Calculated properties

Within PBEsol, La2MgSiO6 (I4/m, no. 87) is found to have a lowest optical phonon at the zone centre (negative if imaginary) of -37.34 cm⁻¹, a mean electronic relative permittivity of 4.754, a long-wavelength refractive index (mean over directions) of 2.180 and a birefringence (extraordinary less ordinary index) of 0.039.
Within r2SCAN, Rb2CN2 (C2/m) (remark: without LO-TO splitting) is found to have a highest zone-center phonon of 2000 cm⁻¹.
KTlCu4Nb2S8 (Pm) (-2% biaxial strain in the (100) plane) was studied in HSE06, where its calculated band gap equals 2.46 eV.
AlCdLiS3 (Cm, no. 8) was studied in HSE06, where its calculated smallest direct gap equals 3.461 eV.